First-principles data

HSE06-D3(BJ)//r2SCAN+rVV10 with a CCSD(T) cluster correction gives the etch step (*Si)2(*SiCl)Si• + IF5(g) → (*Si)2(*SiCl)SiF + IF4(g) (the dangling bond taking F from IF5) on Si(100)-(2×1) slab fully Cl-capped at the dimers, one Cl per dimer atom (1.18 nm^2 surface supercell) (remark: this method missed its lab check on barriers; its electronic state is in doubt; semilocal DFT tends to lower or remove radicals' barriers) an activation energy of the reverse reaction, measured from the adsorbed products of 2.24 eV and an overall barrier including desorption (largest rise from any state to a later one) of 0.54 eV. RPBE gives an O vacancy near the SiO2/strained-Si0.75Ge0.25(001) interface, strain set by Si (0.9 Å into the Si0.75Ge0.25 from interface 1, total charge 0, reaction: Si-Si + HF → Si-F + H-Si) (remark: one path at one site in one model; not checked against measurements) an activation energy for the reverse reaction, Ea,r of 2.02 eV.